With LDA on r²SCAN+rVV10 geometries, we obtain for an unsupported 6-cation-layer (111) slab cleaved from ferroelectric o-ZrO2 (Pca21) (polar axis ∥ c, 1×2 cell (92 Å²), per cell: 2 OH⁻ added on the (+) face, as many H⁺ on the (−) face, 2 mid-film Zr replaced by Y, 1 O vacancy) (remark: not checked against measurements; sensitive to the arrangement of H; its sign can depend on which middle layer the dopants took) a vacuum-level offset of the doped film minus that of the undoped film (positively polarized surface relative to negatively polarized surface) of -0.33 eV.
With PBEsol on r²SCAN+rVV10 geometries, we obtain for a free-standing (111) film of 6 cation layers cut from polar orthorhombic (Pca21) HfO2 (polar axis c, 1×2 cell, with 2 × (OH⁻ added on the positive face and H⁺ added on the negative face), doped with 2 Y for Hf and 1 O vacancy per 90 Å² cell, dopants in the outermost cation layer at the polarization's negative face) (remark: not checked against measurements; sensitive to the arrangement of H) a vacuum-level offset of the doped film minus that of the undoped film (positively polarized surface relative to negatively polarized surface) of 0.44 eV.
With r²SCAN on r²SCAN+rVV10 geometries, we obtain for an unsupported 6-cation-layer (001) slab cleaved from ferroelectric o-Hf0.5Zr0.5O2 (Pca21) (P ∥ c, Hf/Zr layer-ordered, 1×2 supercell, passivated by 2 OH⁻ on the +P face and 2 H⁺ on the −P face, 1 Zn_Hf + 1 V_O per 53 Å², dopants in the central layers) (remark: not checked against measurements; the doped film is only metastable; includes a rearrangement of a face; sensitive to the arrangement of H; its sign can depend on which middle layer the dopants took) a vacuum-level offset of the doped film minus that of the undoped film (positively polarized surface relative to negatively polarized surface) of -0.33 eV.
Calculations on an unsupported 6-cation-layer (001) slab cleaved from ferroelectric o-Hf0.5Zr0.5O2 (Pca21) (P ∥ c, Hf/Zr layer-ordered, 1×2 supercell, passivated by 2 OH⁻ on the +P face and 2 H⁺ on the −P face, 2 La_Hf + 1 V_O per 53 Å², dopants in the central layers) with r²SCAN on r²SCAN+rVV10 geometries (remark: not checked against measurements; includes a rearrangement of a face; sensitive to the arrangement of H; its sign can depend on which middle layer the dopants took) yield a vacuum-level offset of the doped film minus that of the undoped film (positively polarized surface relative to negatively polarized surface) of -1.24 eV.
With r²SCAN on r²SCAN+rVV10 geometries, we obtain for an unsupported 6-cation-layer (111) slab cleaved from ferroelectric o-ZrO2 (Pca21) (polar axis c, with 1 × (OH⁻ added on the positive face and H⁺ added on the negative face), doped with 1 La for Zr and 1 interstitial H per 46 Å² cell, dopants in the middle layers) (remark: not checked against measurements; sensitive to the arrangement of H; its sign can depend on which middle layer the dopants took) a vacuum-level offset of the doped film minus that of the undoped film (positively polarized surface relative to negatively polarized surface) of -0.17 eV.
Calculations on an unsupported (0001) nanosheet of 7 cation layers taken from the wurtzite polymorph of ZnO (P6_3mc) (2×2 supercell, 2 × (OH⁻ on the +P face, H⁺ on the −P face), 1 Ca_Zn per 36 Å² cell in the outermost +P cation layer) with PBEsol on r²SCAN+rVV10 geometries (remark: not checked against measurements; sensitive to the arrangement of H) yield a vacuum-level offset of the doped film minus that of the undoped film (positively polarized surface relative to negatively polarized surface) of 0.38 eV.
Calculations on an unsupported 6-cation-layer (111) slab cleaved from ferroelectric o-ZrO2 (Pca21) (polar axis c, with 1 × (OH⁻ added on the positive face and H⁺ added on the negative face), doped with 1 Si for Zr per 46 Å² cell, dopants in the middle layers) with PBEsol on r²SCAN+rVV10 geometries (remark: not checked against measurements; sensitive to the arrangement of H; its sign can depend on which middle layer the dopants took) yield a vacuum-level offset of the doped film minus that of the undoped film (positively polarized surface relative to negatively polarized surface) of 0.31 eV.
Calculations on an unsupported 6-cation-layer (100) slab cleaved from ferroelectric o-Hf0.5Zr0.5O2 (Pca21) (P along the c axis, layer-ordered Hf/Zr with one cation species per plane, (1×2) in-plane cell, bare surfaces, 2 Sm on Hf sites and 1 O vacancy per 51 Å², dopants at the film centre) with PBEsol on r²SCAN+rVV10 geometries (remark: not checked against measurements; the doped film is only metastable; includes a rearrangement of a face; its sign can depend on which middle layer the dopants took) yield a doping-induced change in the vacuum-level step (face with the higher undoped vacuum level minus face with the lower) of -0.42 eV.